When Al2InAs3 (Cmc21) (-0.75% uniaxial strain along [001]) is calculated with HSE06 hybrid DFT, the computed bandgap is 2.01 eV.
We ran DFT-LDA on vanadium tungsten boride (VWB₄) (Pmmm, orthorhombic) (+2% uniaxial strain along [100], other dimensions held) and found that its computed bandgap is 0.00 eV.